PBEsol run on cubic silver oxide, ε_[110] = +1.5%, uniaxial finished: crystallographic density Dx = 7.410 g/cm3, average nearest-neighbor distance ⟨dNN⟩ = 2.037 Å, d_min(O–first shell) = 2.036 Å, longest O–X distance (X = first-shell neighbor) = 2.038 Å, mean lateral strain ε_lat = -0.806 % [experiment: unstrained Ag2O (Pn-3m): density 7200 kg/m³, or 7.2 g/cm³]
PBEsol run on NbRuSr2O6 (P4/mmm) finished: ΔEf = -2.50 eV atom⁻¹
PBEsol run on MnLiSeTe (Cm) finished: cell volume per atom = 24.1 Å³/atom
r²SCAN run on Zr3HfN4 (Cmmm) finished: cell volume per atom = 11.9 Å³/atom
HSE06 run on MoSnHfS6, 2D sheet (remark: doubtful: the step to a band edge, which was taken from another method's bands, may not hold here) finished: electron affinity (EA) = 5.48 eV
PET-MAD-S 1.6 (machine-learned potential) run on InGa2PSb2 (I-4m2) finished: bulk modulus = 52 GPa
SevenNet-l3i5 (machine-learned potential) run on MnS2 (manganese disulfide) (Pnnm), ε_[100] = -1.5%, uniaxial finished: elastic strain energy = 1.610 meV/atom, uniaxial stress (tension positive) = -2.410 GPa
PBE run on MgGaAlO4 (R3m) finished: ΔEf = -2.38 eV atom⁻¹
MACE-MPA-0 (machine-learned potential) run on HgSrPCl (Pmm2) finished: Voigt–Reuss–Hill shear modulus = 9.44 GPa, polycrystalline Young's modulus (Hill) = 24.82 GPa, Poisson's ratio (Voigt–Reuss–Hill average) = 0.314, longitudinal sound velocity vl (polycrystalline) = 2.674 km/s, S-wave velocity of the polycrystalline material = 1.392 km/s, Debye temperature from elastic constants = 148.9 K
PBE run on Sn4Co5Zr18 (Pm) finished: cell volume per atom = 20.7 Å³/atom
PET-OMAD-S (machine-learned potential) run on PtNiSi2 (Pmc21) finished: cell volume per atom = 13.3 Å³/atom
SevenNet-0 (machine-learned potential) run on NiRu (R-3m), biaxial ε∥ = +3%, (0001) plane finished: cell volume per atom = 13.0 Å³/atom
PBEsol run on Cd3Y2In3 (P-6m2) finished: cell volume per atom = 25.8 Å³/atom
r²SCAN run on wurtzite AlP (P63mc) finished: Voigt–Reuss–Hill shear modulus = 50.13 GPa, polycrystalline Young's modulus (Hill) = 126.9 GPa, C11 = 164.3 GPa, C12 = 61.52 GPa, C13 = 43.85 GPa
PBE run on MnTe2 (manganese ditelluride) (Pa-3) (remark: doubtful) finished: density of electronic states g(E) within roughly 0.4 eV on either side of the Fermi level = 0.718 states/eV per atom
PBEsol run on Fe4Pd (Fmmm), on the lattice of Fe4Ni finished: average nearest-neighbor distance ⟨dNN⟩ = 2.358 Å, average Pd-site bond length (8 nearest neighbors) = 2.469 Å